Calculated properties

DFT (r2SCAN) run on monoclinic Zr4Ir2In5 (space group P2/m, No. 10) finished: average volume of zirconium atoms by Bader partitioning = 15.4 Å^3, average volume of iridium atoms by Bader partitioning = 23.2 Å^3, average volume of indium atoms by Bader partitioning = 25.3 Å^3
DFT (r2SCAN) run on monoclinic RbCrUO6(NO3) (space group P2_1/c, No. 14) finished: average volume of rubidium atoms by Bader partitioning = 27.0 Å^3, average volume of chromium atoms by Bader partitioning = 7.4 Å^3, average volume of uranium atoms by Bader partitioning = 14.7 Å^3, average volume of nitrogen atoms by Bader partitioning = 6.1 Å^3, average volume of oxygen atoms by Bader partitioning = 17.5 Å^3